DFT results

DFT (r2SCAN) predicts that In₂NP in P3m1 (1 GPa) has a volume of 20 Å³/atom.

SCAN+rVV10 gives RhTi₂ in I4/mmm ((100) in-plane biaxial strain of -1%) a density of states within about 0.2 eV of the Fermi level of 0.415 states/eV per atom, a mean Fermi velocity of 4.369 10⁵ m/s, an energy relative to the unstrained cell of 3.087 meV/atom and a mean in-plane stress, positive in tension of -3.294 GPa.

MACE-MPA-0 (machine-learned potential) gives Co3Ga in Fm-3m (remark: without LO-TO splitting) a highest zone-center phonon of 222 cm-1.

PET-OMAD-S (machine-learned potential) gives In2Sc3P3N2 in C2/m (remark: doubtful: the cell and its end members may not have kept one structure) an energy of mixing from In2Sc3N5 and In2Sc3P5 in the C2/m structure of 162.4 meV/atom.

DFT (LDA) gives CCa₂Ge₂Os₂ in C2/m a computed band gap of 0.0 eV.

MS2 predicts that HfNTi₂ in Cmmm has a density of states within about 0.2 eV of the Fermi level of 0.412 states/eV per atom and a mean Fermi velocity of 3.725 10⁵ m/s.

HSE12 gives Ba3Sr3P3ICl2 in Cm a computed smallest direct gap of 2.439 eV.

WC+SOC gives NiV in P4/mmm a density of states within about 0.2 eV of the Fermi level of 0.926 states/eV per atom and a mean Fermi velocity of 3.656 10⁵ m/s.

HSE06+D3(BJ) gives Zr3S5Se in Cm a formation energy of -1.8 eV/atom.

DFT-PBEsol predicts that SnSi7 in Cm (-1.6% biaxial strain in the (001) plane) has a volume of 21 Å³/atom.

TASK predicts that Cl₄CsRb₂Tl in I4/mmm has a hole mass (harmonic mean over directions) of 0.900 m_e.

DFT (r2SCAN) predicts that TaNiCuAl in F-43m (remark: without LO-TO splitting) has a highest zone-center phonon of 293 cm-1.